Calculated properties

| Formula | System | Method | Remark | log10 of the equilibrium fractional coverage by the intact molecule at 250 °C, ignoring reactions |
|---|---|---|---|---|
| a-SiO$_2$ with a surface OH coverage of 4.1 per nm² | triisobutylaluminium adsorbed, 1.45 nm² cell, gas at 10 Pa | transition-state theory on rev-vdW-DF2//r2SCAN+rVV10 | not checked against measurements; one patch of a glass that a learned potential made; the slab has a lower form | -3.5 |